nickel bismuth sulfide (Ni4Bi2S) (P21) / r²SCAN+rVV10 / calculated band-gap energy: 0.00 eV